Simulation summary

At the DFT (PBEsol) level, SiGe3O8 (space group C2, monoclinic) shows an average distance between Si and its 4 nearest neighbours of 1.641 Å and an average distance between Ge and its 4 nearest neighbours of 1.767 Å.
At the DFT (LDA) level, the (110) chalcopyrite cadmium germanium arsenide surface (space group I-42d, tetragonal) (16.8 Å thin film) shows a CBM depth below vacuum of 4.43 eV.